the gas-phase dissociative ionization e⁻ + BCl2(OPh) → BCl2 + OPh⁺ + 2 e⁻ / CCSD(T)//ωB97X-D3(BJ) (remark: not checked against measurements) / minimum energy thermochemically required for the reaction at 0 K 13.53 eV
gas-phase loss of neutral F from BF3(py) on electron-impact ionization, giving BF2(py)⁺ and 2 outgoing electrons, py: pyridine / CCSD(T)//ωB97X-D3(BJ) (remark: not checked against measurements) / minimum energy thermochemically required for the reaction at 0 K 11.80 eV